Compound & Space group & System & Method & Ionization energy [eV] \\
\hline
BaNCOI & Pnma & (001) surface, 17.7 Å film & DFT (LDA) & 5.85 \\